crystal  functional  remark  result
dissociation of SiHBr* into SiBr* and H* on Si-terminated hexagonal MoSi2(10-11)  rev-vdW-DF2  -  Si-H separation at the saddle point for the dissociating bond 1.97 Å; TS imaginary mode frequency with a frozen slab (absolute value) 179 cm⁻¹; net charge on the adsorbate at the saddle point (Bader partitioning) -0.28 e; zero-point energy correction to the forward activation energy -0.08 eV
cleavage of hydrogen from surface-bound SiHN(CH3)2, with SiN(CH3)2 and H both staying adsorbed, on NbSi2(10-12) terminated by silicon  rev-vdW-DF2  -  Si-H separation at the saddle point for the dissociating bond 1.95 Å; TS imaginary mode frequency with a frozen slab (absolute value) 290 cm⁻¹; net charge on the adsorbate at the saddle point (Bader partitioning) -0.27 e
surface reaction cyclo[CH(SiH3)CHCHCHCH]* → cyclo[CH(SiH2)CHCHCHCH]* + H* on a C54-TiSi2(111) surface terminated by Si  rev-vdW-DF2  -  Si-H separation at the saddle point for the dissociating bond 1.75 Å; TS imaginary mode frequency with a frozen slab (absolute value) 46 cm⁻¹; net charge on the adsorbate at the saddle point (Bader partitioning) -0.33 e; zero-point energy correction to the forward activation energy -0.04 eV
reaction SiH4* + Cl* → SiH3* + HCl* on Ni/Si-terminated NiSi(010) (axes b < a < c)  rev-vdW-DF2  -  Si-H separation at the saddle point for the dissociating bond 2.77 Å; dTS(H-Cl), forming bond 1.36 Å; TS imaginary mode frequency with a frozen slab (absolute value) 39 cm⁻¹; net charge on the adsorbate at the saddle point (Bader partitioning) -0.02 e; zero-point energy correction to the forward activation energy -0.06 eV
SiH3N(CH3)2* → SiH2N(CH3)2* + H* on Co/Si-terminated CoSi(100)  rev-vdW-DF2  it probably has a faster way to split  Si-H separation at the saddle point for the dissociating bond 2.26 Å; TS imaginary mode frequency with a frozen slab (absolute value) 401 cm⁻¹; net charge on the adsorbate at the saddle point (Bader partitioning) -0.20 e; zero-point energy correction to the forward activation energy -0.06 eV